Simulation summary

LDA run on rhombohedral NiPt [R-3m] finished: calculated band gap = 0.00 eV [experiment: Pt0.5Ni0.5 (alloy, disordered fcc, Fm-3m): band gap = 0 eV (a metal, no gap)]
HSE12 run on tetragonal Ga2BAs3 [I-4m2] finished: calculated band gap = 1.59 eV